Simulation summary

Q: What does GGA-PBE give for In2Al2S5O (C2) (remark: doubtful: it includes the strain energy of another functional's geometry)?
A: The formation energy is -0.92 eV/atom.